Computed values

Ba$_{2}$SrY$_{2}$Cu$_{2}$PtO$_{10}$ (space group #12)
functional: r²SCAN+U+rVV10
G-modulus: 56 GPa
E-modulus: 146 GPa

Na$_{4}$RuO$_{4}$ (space group #2)
functional: DFT (r2SCAN)
G-modulus: 24 GPa
E-modulus: 61 GPa